DFT results

formula & symmetry & system & theory & remark & result & measured \\
\hline
Nb$_{2}$Cr$_{2}$CN(1 1 0) surface & P4mm & 8.6 Å film & r2SCAN & doubtful & electron work function 4.15 eV & - \\
Ti$_{2}$GeSi$_{3}$(1 0 0) surface & C2 & 8.5 Å film & r2SCAN & - & average DOS within approximately ±0.2 eV of the Fermi level 0.416 states/eV per atom & - \\
WMoSe$_{2}$Te$_{2}$ & P3m1 & $\mathrm{Mo_{W}}^{×}$ center (site 1 of 2), 36-atom cell & r²SCAN+rVV10 & - & mean outward relaxation of the nearest neighbours around the defect 0.000 Å; largest displacement of a host atom 0.008 Å & - \\
TiCo & Pm$\bar{3}$m & - & r2SCAN & - & mean Fermi velocity ⟨v$_{F}$⟩ 4.221 10⁵ m/s; spin polarisation near the Fermi level 66.95 % & - \\
Sc$_{5}$InN$_{6}$ & C2/m & - & PBE & - & ΔE$_{f}$ -1.52 eV atom⁻¹ & - \\
AlN & F-43m & (110) surface, 7.7 Å film & RPBE & - & ionisation energy 5.42 eV & AlN (P63mc): ionisation energy = 9.5 eV (air-exposed epitaxial film, unchanged after sputter and anneal, synchrotron ARUPS) \\
ZrNbN$_{2}$ & P$\bar{6}$m2 & $\mathrm{Va_{Zr}}^{×}$ center, 36-atom cell & PBE & - & mean outward relaxation of the nearest neighbours around the defect 0.067 Å; largest displacement of a host atom 0.082 Å & - \\
SnSiO$_{4}$ & Pmn2$_{1}$ & - & PBE & - & calculated bandgap energy 1.75 eV & - \\
aluminum orthotantalate (AlTaO$_{4}$) & C2/m & (0 0 1) surface, 6.2 Å film & PBE0@PBE & - & ionisation energy 8.50 eV & - \\
BaSr$_{2}$Ti$_{3}$O$_{9}$ & P$\bar{3}$m1 & $\mathrm{Sc_{Ti}}$ center (site 2 of 2), 1 in 6 & PBEsol & - & substitutional energy 1.56 eV & - \\
MgTaN2 & - & (110) film, about 9 Å thick ({100} on the underlying cubic axes), with Zn for the outermost Mg & WC & - & average DOS within approximately ±0.2 eV of the Fermi level 0.172 states/eV per atom & - \\
YGaO$_{3}$ & R32 & $\mathrm{Ga_{Y}}^{×}$ center, 40-atom cell, from the pure elements & MACE-MPA-0 (machine-learned potential) & - & formation energy 3.93 eV & - \\
2H-tungsten(IV) sulfide & - & under +3% of biaxial strain in the (0001) plane & LDA & - & calculated maximum bandgap in the neighbourhood of the Fermi energy 0.611 eV; calculated energy separation between the highest filled and lowest empty states 0.611 eV & unstrained WS2 (2H, P63/mmc): band gap = 1.35 eV (bulk) \\
HfTaSe$_{4}$ & P$\bar{3}$m1 & - & r²SCAN+rVV10 & - & average DOS within approximately ±0.4 eV of the Fermi level 0.329 states/eV per atom & - \\
Pb3Cd2SeTe4 & R-3m & (11-20) surface, 6.6 Å film & PBE & doubtful: it includes the strain energy of another functional's geometry & surface energy σ 0.40 J m⁻² & - \\
cadmium monosulfide (CdS) & P6$_{3}$mc & (10$\bar{1}$0) surface, 10.9 Å film & PBEsol & - & ionisation energy 5.81 eV & CdS (phase not stated): ionisation energy = 7.26 eV (photothreshold) \\